Q: What does r2SCAN ΔSCF on HSE06 geometries give for an Al atom (bonded to 5 O at 1.81 to 1.92 Å; 2.3 Å from the defect's centre; 4.4 Å into the amorphous Al2O3 from the interface at the Ga face (0001) of GaN) at interstitial H (charge +1; 5.3 Å into the amorphous Al2O3 from the interface at the N face (000-1) of GaN) in a stack of Al2O3 on GaN(0001) (remark: atoms' shifts narrowly missed their lab check; one small model of the interface; the glass has partly ordered; includes a wider rearrangement of the stack; the frozen core made Al's shifts 12% off in test molecules)?
A: The core-level Al 2p binding-energy shift (relative to the same atom without the defect) is 0.15 eV.